At the r²SCAN level, O_i near the a-ZrO2/a-Al2O3 interface (5.1 Å into the amorphous Al2O3 from interface 2, bonded to 2 O at charge +2, bonded to 3 Al at charge -2) (remark: one site in one model; the defect moves or rebonds away from this site; not converged with the cell's size; the same calculation in HSE06 missed its lab check) shows a transition level above valence band of amorphous ZrO2 (0/-2) of 1.13 eV.